| Compound | Space group | Method | Result |
|---|---|---|---|
| VO(HCO₂)₂ | P42₁2 | r2SCAN+U+rVV10 | mass density 2.08 g/cm³; energy relative to the most stable decomposition products 140 meV atom⁻¹ |
| Sn₇PtCs₈I₈O₄₈ | P312 | r2SCANh | mass density 4.91 g/cm³ |